RPBE//r²SCAN+rVV10 run on 4H-SiC(0001), with one H on each top Si atom, after adsorbing 1.0 HCl per nm², removal of one surface atom as SiCl(g), 0.98 nm² surface cell (remark: not checked against measurements; a rebuilt layer, which a real surface needn't reach; an upper bound; on the hexagonally stacked one of this polytype's two terraces) finished: removal energy at the easiest site found, with any ligands taken from the surface = 8.18 eV